Simulation summary

compound, space group, functional, Y-4d N(E_F) per eV per Y atom, Sc-3d N(E_F) per eV per Sc atom, Ir-5d N(E_F) per eV per Ir atom, Zn-3d N(E_F) per eV per Zn atom
YScIrZn, No. 216, r²SCAN, 0.57, 0.54, 0.30, 0.013